DFT results

compound; symmetry; theory; result
AgGe2SrZn; I-4m2, No. 119; r2SCAN; ρ × λ (worst axis) 22.8 ×10⁻¹⁶ Ω m²
C6H14O; C2/m, No. 12; r²SCAN+rVV10 shifted to the HSE06 gap; "n(0) 1.54; high-frequency relative permittivity 2.38; 589 nm refractive index 1.55; static electronic birefringence 0.027; Δn(589 nm) 0.027; Abbe's number 73"
C7H8AgN3O4; P-1; r²SCAN+rVV10; "average partial charge on silver by Bader partitioning 0.61 e; average partial charge on carbon by Bader partitioning 0.37 e; average partial charge on oxygen by Bader partitioning -0.90 e; average partial charge on nitrogen by Bader partitioning -0.74 e; average partial charge on hydrogen by Bader partitioning 0.32 e"
CdKPbRb; Ama2, No. 40; r2SCAN; "me* (DOS) 0.80 m_0; effective conduction band density of states (300 K) 1.8e+19 per cm³; gap to the next-higher conduction band 0.19 eV; hole effective mass mp* 0.89 m_0; effective hole mass for density of states calculations 1.1 m_0; NV (300 K) 2.8e+19 per cm³"
C8H7Co2O6P; Cc; r²SCAN+rVV10; "elastic constant C44 14.0 GPa; elastic constant C55 20.8 GPa; elastic constant C66 5.7 GPa; elastic constant C15 -10.1 GPa; elastic constant C25 0.6 GPa; elastic constant C35 -2.3 GPa"
Ni4Sn2YZn; R-3m, No. 166; r2SCAN; "Sn 5s PDOS per atom integrated over occupied states 1.4; tin 5s band centre (filled states only, Fermi level at zero) -8.43 eV; Sn 5p PDOS per atom integrated over occupied states 3.2; tin 5p band centre (filled states only, Fermi level at zero) -3.74 eV"
C12H15NO; P21, No. 4; HSE06; computed band-gap energy 5.1 eV
LaPdAl4Ge2; R-3m; r2SCAN; "average volume of lanthanum atoms by Bader partitioning 23.2 Å³; average volume of palladium atoms by Bader partitioning 35.7 Å³; average volume of aluminum atoms by Bader partitioning 9.1 Å³; average volume of germanium atoms by Bader partitioning 34.1 Å³"